r²SCAN predicts that Al<sub>6</sub>Fe<sub>6</sub>Hf (Immm, #71) has an elastic modulus c<sub>11</sub> of 308 GPa, an elastic modulus c<sub>12</sub> of 26.9 GPa, an elastic modulus c<sub>13</sub> of 69.4 GPa, an elastic modulus c<sub>22</sub> of 333 GPa, an elastic modulus c<sub>23</sub> of 21.4 GPa and an elastic modulus c<sub>33</sub> of 318 GPa.

r2SCAN+rVV10 gives IrNbSe<sub>4</sub> (Pmn2<sub>1</sub>, #31) an elastic modulus c<sub>44</sub> of 4.2 GPa, an elastic modulus c<sub>55</sub> of 19.2 GPa and an elastic modulus c<sub>66</sub> of 47.1 GPa.

r²SCAN gives SnCa<sub>2</sub>O<sub>2</sub>S<sub>2</sub> (C2/m, #12) an elastic modulus c<sub>46</sub> of 10.2 GPa.

r²SCAN predicts that CuLaSiN (P4/nmm, #129) has an elastic modulus c<sub>11</sub> of 201 GPa, an elastic modulus c<sub>12</sub> of 77.2 GPa, an elastic modulus c<sub>13</sub> of 88.9 GPa, an elastic modulus c<sub>33</sub> of 279 GPa, an elastic modulus c<sub>44</sub> of 83.9 GPa and an elastic modulus c<sub>66</sub> of 66.4 GPa.

r²SCAN predicts that Ag<sub>4</sub>Ca (I4/m, #87) has an elastic modulus c<sub>16</sub> of -17.3 GPa.

r2SCAN+rVV10 predicts that BiAgCa<sub>2</sub>Se<sub>4</sub> (P2/m, #10) has an elastic modulus c<sub>44</sub> of 32.2 GPa, an elastic modulus c<sub>55</sub> of 31.7 GPa, an elastic modulus c<sub>66</sub> of 29.2 GPa, an elastic modulus c<sub>15</sub> of -9.7 GPa, an elastic modulus c<sub>25</sub> of 8.2 GPa and an elastic modulus c<sub>35</sub> of -1.2 GPa.

r²SCAN predicts that LaSi2P6 (Cmc21) has an elastic modulus c<sub>44</sub> of 31.3 GPa, an elastic modulus c<sub>55</sub> of 38.1 GPa and an elastic modulus c<sub>66</sub> of 39.8 GPa.

r²SCAN predicts that BiLaO<sub>4</sub> (I4<sub>1</sub>/a, #88) (remark: elastically unstable) has an elastic modulus c<sub>11</sub> of 185 GPa, an elastic modulus c<sub>12</sub> of 113 GPa, an elastic modulus c<sub>13</sub> of 66.7 GPa, an elastic modulus c<sub>33</sub> of 158 GPa, an elastic modulus c<sub>44</sub> of 26.9 GPa and an elastic modulus c<sub>66</sub> of 19.5 GPa.

r²SCAN gives Ga<sub>2</sub>Pd<sub>4</sub>La<sub>3</sub> (C2/m, #12) an elastic modulus c<sub>46</sub> of -2.8 GPa.

r²SCAN predicts that RbZn2(HPO4)(PO4) (P-1) has an elastic modulus c<sub>24</sub> of -4.3 GPa, an elastic modulus c<sub>25</sub> of 3.3 GPa, an elastic modulus c<sub>26</sub> of 2.5 GPa, an elastic modulus c<sub>34</sub> of -2.6 GPa, an elastic modulus c<sub>35</sub> of -1.1 GPa and an elastic modulus c<sub>36</sub> of -1.3 GPa.

r²SCAN predicts that SnZnTi (Cmmm, #65) has an elastic modulus c<sub>11</sub> of 185 GPa, an elastic modulus c<sub>12</sub> of 63.5 GPa, an elastic modulus c<sub>13</sub> of 81.0 GPa, an elastic modulus c<sub>22</sub> of 130 GPa, an elastic modulus c<sub>23</sub> of 74.3 GPa and an elastic modulus c<sub>33</sub> of 175 GPa.

r²SCAN predicts that ordered ScAs<sub>0.2</sub>P<sub>0.8</sub> (I4/m, #87) has an elastic modulus c<sub>16</sub> of 17.2 GPa.

r²SCAN gives CuRhMnMg (I-4m2, #119) an elastic modulus c<sub>11</sub> of 182 GPa, an elastic modulus c<sub>12</sub> of 70.2 GPa, an elastic modulus c<sub>13</sub> of 115 GPa, an elastic modulus c<sub>33</sub> of 142 GPa, an elastic modulus c<sub>44</sub> of 93.0 GPa and an elastic modulus c<sub>66</sub> of 59.2 GPa.

r2SCAN+U gives Y3VO5(OH)3 (P21/m) an elastic modulus c<sub>44</sub> of 56.1 GPa, an elastic modulus c<sub>55</sub> of 62.5 GPa, an elastic modulus c<sub>66</sub> of 43.6 GPa, an elastic modulus c<sub>15</sub> of -1.0 GPa, an elastic modulus c<sub>25</sub> of 1.2 GPa and an elastic modulus c<sub>35</sub> of 2.1 GPa.

r²SCAN predicts that AgF (argentous fluoride) (P6<sub>3</sub>/mmc, #194) has an elastic modulus c<sub>11</sub> of 73.5 GPa, an elastic modulus c<sub>12</sub> of 58.7 GPa, an elastic modulus c<sub>13</sub> of 82.9 GPa, an elastic modulus c<sub>33</sub> of 157 GPa and an elastic modulus c<sub>44</sub> of 15.6 GPa.

r²SCAN gives WB<sub>2</sub> (tungsten diboride) (Pmmn, #59) an elastic modulus c<sub>44</sub> of 329 GPa, an elastic modulus c<sub>55</sub> of 206 GPa and an elastic modulus c<sub>66</sub> of 258 GPa.

r2SCAN+rVV10 gives InGaBi2 (I-42d) an elastic modulus c<sub>11</sub> of 59.6 GPa, an elastic modulus c<sub>12</sub> of 32.6 GPa, an elastic modulus c<sub>13</sub> of 32.7 GPa, an elastic modulus c<sub>33</sub> of 58.4 GPa, an elastic modulus c<sub>44</sub> of 27.1 GPa and an elastic modulus c<sub>66</sub> of 27.1 GPa.

r²SCAN predicts that MgZr(PO<sub>4</sub>)<sub>2</sub>·4H<sub>2</sub>O (P-1, #2) has an elastic modulus c<sub>45</sub> of -1.1 GPa, an elastic modulus c<sub>46</sub> of 5.4 GPa and an elastic modulus c<sub>56</sub> of 4.7 GPa.

r2SCAN+rVV10 predicts that YTlTe<sub>2</sub> (R-3m, #166) has an elastic modulus c<sub>11</sub> of 64.7 GPa, an elastic modulus c<sub>12</sub> of 17.6 GPa, an elastic modulus c<sub>13</sub> of 25.4 GPa, an elastic modulus c<sub>33</sub> of 58.3 GPa, an elastic modulus c<sub>44</sub> of 29.6 GPa and an elastic modulus c<sub>14</sub> of 12.7 GPa.

r²SCAN predicts that Rh2PdIn3 (P4/mmm) has an elastic modulus c<sub>11</sub> of 205 GPa, an elastic modulus c<sub>12</sub> of 127 GPa, an elastic modulus c<sub>13</sub> of 145 GPa, an elastic modulus c<sub>33</sub> of 176 GPa, an elastic modulus c<sub>44</sub> of 76.6 GPa and an elastic modulus c<sub>66</sub> of 67.2 GPa.

r²SCAN gives Nb<sub>4</sub>TaZr (C2/m, #12) an elastic modulus c<sub>44</sub> of 15.5 GPa, an elastic modulus c<sub>55</sub> of 28.4 GPa, an elastic modulus c<sub>66</sub> of 14.2 GPa, an elastic modulus c<sub>15</sub> of 15.3 GPa, an elastic modulus c<sub>25</sub> of 7.4 GPa and an elastic modulus c<sub>35</sub> of -15.1 GPa.

r2SCAN+U gives spinel cobalt(II) chromite (Fd-3m, #227) an elastic modulus c<sub>11</sub> of 277 GPa, an elastic modulus c<sub>12</sub> of 159 GPa and an elastic modulus c<sub>44</sub> of 103 GPa.

r2SCAN+rVV10 predicts that C18H10Ca2CuO14 (P-1) has an elastic modulus c<sub>44</sub> of 32.7 GPa, an elastic modulus c<sub>55</sub> of 11.7 GPa, an elastic modulus c<sub>66</sub> of 13.9 GPa, an elastic modulus c<sub>14</sub> of -1.2 GPa, an elastic modulus c<sub>15</sub> of 2.1 GPa and an elastic modulus c<sub>16</sub> of -2.9 GPa.

r²SCAN gives RuLa<sub>4</sub>Ge (C2/c, #15) an elastic modulus c<sub>11</sub> of 68.9 GPa, an elastic modulus c<sub>12</sub> of 24.6 GPa, an elastic modulus c<sub>13</sub> of 27.8 GPa, an elastic modulus c<sub>22</sub> of 54.0 GPa, an elastic modulus c<sub>23</sub> of 17.6 GPa and an elastic modulus c<sub>33</sub> of 69.3 GPa.